Task: estimate the DFT (PBEsol) result for a neutral Ge-on-Si antisite in GeSiC3 (Cm) (50-atom cell) (remark: doubtful: it relaxed to a cell whose proportions differ from the given one's by over 8%).
Answer: density of states N(E) averaged over approximately EF ± 0.4 eV 0.102 states/eV per atom

Q: What does optB88-vdW give for Ta incorporated on the Ti sublattice (Ta_Ti) (14-fold site) in Ti-Mo-Bi compound Ti₅MoBi₂ (I4/mmm) (1 in 20)?
A: The density of states N(E) averaged over approximately EF ± 0.4 eV is 0.930 states/eV per atom.

Task: estimate the DFT (PBEsol) result for a neutral vacancy on the O sublattice (V_O) in strontium silver oxide (SrAgO₂) (P4/mmm) (32-atom cell).
Answer: density of states N(E) averaged over approximately EF ± 0.4 eV 0.155 states/eV per atom

Task: estimate the revTPSS result for TiTe2 (P63mc) (remark: doubtful).
Answer: density of states N(E) averaged over approximately EF ± 0.4 eV 0.489 states/eV per atom